Computed values

Crystal  Symmetry  Method  Result
Zr2TiIn3  Cmmm  r2SCAN  second-order elastic constant C44 82.0 GPa; second-order elastic constant C55 82.2 GPa; second-order elastic constant C66 60.5 GPa
FrCuBr2  P42/m  r2SCAN+rVV10  effective mass of electrons 0.43 m0
NpSi3  Pm-3m  r2SCAN  N(E_F) 0.48 per eV per atom
Co2ZnGe2  Pmmn  r2SCAN  distance between the nearest cobalt and germanium atoms 2.34 Å; distance between the nearest cobalt and zinc atoms 2.44 Å